First-principles data

At the DFT (r2SCAN) level, a Sb dopant on an In site (Sb_{In}) in ordered In0.5Al0.5P in P-4m2, #115 shows a distance from the Sb atom to its nearest neighbour, P (charge +2) of 2.52 Å, a displacement of the Sb atom from the lattice site (charge +2) of 0.00 Å, a distance from the Sb atom to its nearest neighbour, P (charge +1) of 2.61 Å, a displacement of the Sb atom from the lattice site (charge +1) of 0.01 Å, a distance from the Sb atom to its nearest neighbour, P (charge 0) of 2.68 Å and a displacement of the Sb atom from the lattice site (charge 0) of 0.04 Å.